We ran hybrid DFT (HSE06) on AlAu₄GaY₆ (Pmmm, No. 47) and found that its density of states within about 0.4 eV of the Fermi level is 0.424 states/eV per atom. We ran EV93 on IrSiU (Pnma, No. 62) (+1% (001) biaxial strain) and found that its density of states within about 0.4 eV of the Fermi level is 1.491 states/eV per atom, its spin polarisation near the Fermi level is 49.23 % and its largest spin moment on one atom is 1.429 μB. When CrN₄Ta₄W₃ (I4mm, No. 107) (+3% (001) biaxial strain) is calculated with DFT (PBEsol), the density of states within about 0.4 eV of the Fermi level is 0.347 states/eV per atom, the energy relative to the unstrained cell is 44.27 meV/atom and the mean in-plane stress, positive in tension is 18.83 GPa. We ran SCAN+rVV10 on C₃Ge₅Si₇Sn (R3m, No. 160) and found that its density of states within about 0.4 eV of the Fermi level is 0.089 states/eV per atom. We ran DFT (LDA) on Sc5SiSe4S (C2/m) (-2% biaxial strain in the (001) plane) and found that its density of states within about 0.4 eV of the Fermi level is 0.244 states/eV per atom. When AgCu₂La₈ (C2/m, No. 12) is calculated with DFT (LDA), the density of states within about 0.4 eV of the Fermi level is 1.184 states/eV per atom. When Al₁₂Ta₃W (Immm, No. 71) is calculated with optB88-vdW, the density of states within about 0.4 eV of the Fermi level is 0.280 states/eV per atom. We ran DFT (r2SCAN) on Al₇Mo₆ (R-3m, No. 166) and found that its density of states within about 0.4 eV of the Fermi level is 0.533 states/eV per atom.